DFT results

| Formula | Case | Theory | Remark | Result |
|---|---|---|---|---|
| Si0.5Ge0.5(100) with coadsorbed OH (on every dimer Si) and H (on every dimer Ge) in an alternating-side pattern along the row | etch step (*Ge)(*GeH)(*Si)Si(OH) + H2O(g) + H2O(g) → (*Ge)(*Si)Si(OH)2 + *GeH2 + H2O(g) (H2O breaking the Si-Ge dimer bond, with a second H2O as the proton's relay), initial d(Si–O) = 1.66 Å, d(Si–Si) = 2.36 Å, d(Si–Ge) = 2.40 and 2.46 Å at the reacting Si, 2.46 Å bond cleaved, 1.22 nm² supercell | transition-state theory on r²SCAN+rVV10 | this method missed its lab check on barriers; a higher saddle may lie on the way; one random arrangement of the alloy | log10 of the rate constant in s⁻¹ for reaction from the adsorbed state at 25 °C -5.3; log10 of the rate constant in s⁻¹ for reaction from the adsorbed state at 250 °C 1.5; log10 of the rate constant in s⁻¹ for reaction from the adsorbed state at 600 °C 5.0 |
| otherwise hydrogen-terminated Si(001) 2x1 surface | reaction AsH2C(CH3)3(g) → AsHC(CH3)3* + H* (dissociative adsorption) at the two atoms of one dimer (bare Si and bare Si), lateral cell area of 2.36 nm² | transition-state theory on rev-vdW-DF2//r²SCAN+rVV10 | r2SCAN+rVV10 missed its lab check on barriers | log10 of the rate constant in s⁻¹ from the adsorbed state at 400 °C 10.3; log10 of the rate constant in s⁻¹ from the adsorbed state at 600 °C 11.0; log10 of the rate constant in s⁻¹ from the adsorbed state at 800 °C 11.3; log10 of the rate constant in s⁻¹ from the adsorbed state at 1000 °C 11.6 |
| α-cristobalite SiO2(101) with 4.9 single silanols per nm² | reaction O-Ta(NMe2)4* + H2O → O-Ta(NMe2)3(OH)* + HNMe2 (co-reactant's ligand exchange; following O-H* + Ta(NMe2)5 → O-Ta(NMe2)4* + HNMe2; the grafted Ta is bonded to one O of the surface), 1.63 nm² cell | transition-state theory on RPBE//r²SCAN+rVV10 | r2SCAN+rVV10 missed its lab check on barriers | log10 of the rate constant in s⁻¹ from the adsorbed state at 300 °C 7.6; log10 of the rate constant in s⁻¹ from the adsorbed state at 400 °C 8.3 |
| Rh(111) at a terrace loading of 4.0 F/nm² | etch step *RhF3 + *F → RhF4(g) (the Rh is an adatom, and takes F from the terrace), A = 0.99 nm² per surface cell | transition-state theory on RPBE//r²SCAN+rVV10 | not checked against measurements; a higher saddle may lie on the way; its electronic state is in doubt; r2SCAN+rVV10's magnetism here may be an artefact; the products lie above the transition state | decimal logarithm of the rate constant for surmounting the barrier (s⁻¹) at T = 25 °C 5.6; decimal logarithm of the rate constant for surmounting the barrier (s⁻¹) at T = 250 °C 8.7; decimal logarithm of the rate constant for surmounting the barrier (s⁻¹) at T = 600 °C 10.3 |
| Ge(001) 2×1 surface without co-adsorbates | reaction SiH2* → SiH* + H* (decomposition of an adsorbed fragment; the group's H moves to a surface Ge atom that is bonded to its site) bridging neighbouring atoms of two dimers in one row (Ge and Ge), lateral cell area of 2.56 nm² | transition-state theory on rev-vdW-DF2//r²SCAN+rVV10 | r2SCAN+rVV10 missed its lab check on barriers | decadic logarithm of the kinetic constant for passing over the barrier, k in s⁻¹, at 300 °C 4.4; decadic logarithm of the kinetic constant for passing over the barrier, k in s⁻¹, at 400 °C 5.7; decadic logarithm of the kinetic constant for passing over the barrier, k in s⁻¹, at 500 °C 6.7 |
| hydroxylated α-Al2O3(0001) with 15.3 bridging OH/nm² | reaction O-H* + Hf(OtBu)4 → O-Hf(OtBu)3* + tBuOH (first ligand exchange), lateral cell area of 1.37 nm² | transition-state theory on rev-vdW-DF2//r²SCAN+rVV10 | r2SCAN+rVV10 missed its lab check on barriers; crowded by its periodic images | log10 of the rate constant in s⁻¹ from the adsorbed state at 100 °C 9.6; log10 of the rate constant in s⁻¹ from the adsorbed state at 200 °C 10.3; log10 of the rate constant in s⁻¹ from the adsorbed state at 300 °C 10.7; log10 of the rate constant in s⁻¹ from the adsorbed state at 400 °C 11.0 |
| Ti(0001) with 0.8 F per nm² on its terrace | etch step *TiF2 + *F → TiF3(g) (the Ti is an adatom, and takes F from the terrace), 1.19 nm² cell | transition-state theory on rev-vdW-DF2//r²SCAN+rVV10 | not checked against measurements; its electronic state is in doubt; r2SCAN+rVV10's magnetism here may be an artefact; the products lie above the transition state | decimal logarithm of the rate constant for surmounting the barrier (s⁻¹) at T = 25 °C 1.8; decimal logarithm of the rate constant for surmounting the barrier (s⁻¹) at T = 250 °C 6.6; decimal logarithm of the rate constant for surmounting the barrier (s⁻¹) at T = 600 °C 9.2 |
| H:Si(001)-2×1 with one Ga atom paired with the first atom in its dimer | reaction H* + H* → H2(g) (recombinative desorption) at neighbouring atoms of two dimers in one row (Si-H and Si-H), no hydrogen adsorbed on gallium, 2.36 nm^2 supercell | transition-state theory on RPBE//r²SCAN+rVV10 | r2SCAN+rVV10 missed its lab check on barriers | decadic logarithm of the kinetic constant for passing over the barrier, k in s⁻¹, at 400 °C -1.0; decadic logarithm of the kinetic constant for passing over the barrier, k in s⁻¹, at 600 °C 2.6; decadic logarithm of the kinetic constant for passing over the barrier, k in s⁻¹, at 800 °C 4.8; decadic logarithm of the kinetic constant for passing over the barrier, k in s⁻¹, at 1000 °C 6.3 |
| bare Ru(0001) surface | reaction Ru(dmbd)(CO)3 → C9H9O3Ru* + H* (dissociative adsorption; dmbd = 2,3-dimethylbutadiene), lateral cell area of 1.01 nm² | transition-state theory on rev-vdW-DF2//r²SCAN+rVV10 | r2SCAN+rVV10 missed its lab check on barriers; a lower path may exist | log10 of the rate constant in s⁻¹ from the adsorbed state at 100 °C -2.3; log10 of the rate constant in s⁻¹ from the adsorbed state at 200 °C 0.9; log10 of the rate constant in s⁻¹ from the adsorbed state at 300 °C 3.0; log10 of the rate constant in s⁻¹ from the adsorbed state at 400 °C 4.6 |
| hydroxylated monoclinic ZrO2(-111) surface with a bridging OH density of 4.5 nm⁻² | reaction O-H* + O-Zr(C5H5)(NMe2)2* → (O)2Zr(C5H5)(NMe2)* + HNMe2 (later ligand exchange; following O-H* + ZrCp(NMe2)3 → O-Zr(C5H5)(NMe2)2* + HNMe2; the grafted Zr is bonded to two O of the surface), lateral cell area of 1.33 nm² | transition-state theory on ωB97M-V//r²SCAN+rVV10 | r2SCAN+rVV10 missed its lab check on barriers; a higher saddle may lie on the way; may be largely strain | decadic logarithm of the kinetic constant for passing over the barrier, k in s⁻¹, at 100 °C 1.9; decadic logarithm of the kinetic constant for passing over the barrier, k in s⁻¹, at 200 °C 4.3; decadic logarithm of the kinetic constant for passing over the barrier, k in s⁻¹, at 300 °C 5.8; decadic logarithm of the kinetic constant for passing over the barrier, k in s⁻¹, at 400 °C 6.9 |
| β-Si3N4(0001) with 6.0 NH2 and 6.0 NH per nm² | reaction N-H* + SiMe3(NMe2) → N-SiMe2(NMe2)* + CH4 (first ligand exchange), 1.50 nm² cell | transition-state theory on ωB97M-V//r²SCAN+rVV10 with a CCSD(T) cluster correction | r2SCAN+rVV10 missed its lab check on barriers | log10 of the rate constant in s⁻¹ from the adsorbed state at 100 °C -22.1; log10 of the rate constant in s⁻¹ from the adsorbed state at 200 °C -15.2; log10 of the rate constant in s⁻¹ from the adsorbed state at 300 °C -10.7; log10 of the rate constant in s⁻¹ from the adsorbed state at 400 °C -7.5 |
| amorphous HfO2 with an unpassivated surface | ligand transfer O* + COCl2 → O-COCl* + Cl*, which hands Cl to a top Hf atom (originally bonded to 5 O), A = 1.19 nm² per surface cell | transition-state theory on rev-vdW-DF2//r²SCAN+rVV10 | not checked against measurements; one patch of a glass that a learned potential made | log10 of the rate constant (s⁻¹) from the adsorbed state at 150 °C 8.7; log10 of the rate constant (s⁻¹) from the adsorbed state at 250 °C 9.4; log10 of the rate constant (s⁻¹) from the adsorbed state at 350 °C 10.0 |
| hydrogen-terminated GaN(0001) surface | reaction H* + H* → H2(g) (recombinative desorption) at two neighbouring top atoms (B-H and Ga-H), 3/4 ML H, 1.05 nm² supercell | transition-state theory on rev-vdW-DF2//r²SCAN+rVV10 | r2SCAN+rVV10 missed its lab check on barriers | decadic logarithm of the kinetic constant for passing over the barrier, k in s⁻¹, at 700 °C 4.5; decadic logarithm of the kinetic constant for passing over the barrier, k in s⁻¹, at 900 °C 6.0; decadic logarithm of the kinetic constant for passing over the barrier, k in s⁻¹, at 1100 °C 7.1 |
| ZrF4(100) in the β phase | ligand transfer F* + AlCl(CH3)2 → Cl* + AlF(CH3)2, which hands Cl to a top Zr atom (originally bonded to 6 F; already with 1 Cl in place of as many F), A = 1.54 nm² per surface cell | transition-state theory on r²SCAN+rVV10 | this method missed its lab check on barriers; a higher saddle may lie on the way; a lower path may exist; the products lie above the transition state | log10 of the rate constant (s⁻¹) from the adsorbed state at 150 °C 5.0; log10 of the rate constant (s⁻¹) from the adsorbed state at 250 °C 6.4; log10 of the rate constant (s⁻¹) from the adsorbed state at 350 °C 7.3 |
| otherwise H-covered GaN(0001)-(2×2) N-adatom surface | reaction SiH3* + H* → SiH4(g) (recombinative desorption) at an adatom and the nearest rest atom (N-SiH3 and Ga-H), lateral cell area of 1.05 nm² | transition-state theory on ωB97M-V//r²SCAN+rVV10 | r2SCAN+rVV10 missed its lab check on barriers; the products lie above the transition state | decadic logarithm of the kinetic constant for passing over the barrier, k in s⁻¹, at 700 °C -3.7; decadic logarithm of the kinetic constant for passing over the barrier, k in s⁻¹, at 900 °C -0.8; decadic logarithm of the kinetic constant for passing over the barrier, k in s⁻¹, at 1100 °C 1.1 |
| Si(001)-(2×1)-H surface, one P atom located just below the surface reaction site | reaction H* + H* → H2(g) (recombinative desorption) at neighbouring atoms of two dimers in one row (Si-H and Si-H), lateral cell area of 2.36 nm² | transition-state theory on RPBE//r²SCAN+rVV10 | r2SCAN+rVV10 missed its lab check on barriers | decadic logarithm of the kinetic constant for passing over the barrier, k in s⁻¹, at 400 °C 3.0; decadic logarithm of the kinetic constant for passing over the barrier, k in s⁻¹, at 600 °C 5.5; decadic logarithm of the kinetic constant for passing over the barrier, k in s⁻¹, at 800 °C 7.0; decadic logarithm of the kinetic constant for passing over the barrier, k in s⁻¹, at 1000 °C 8.0 |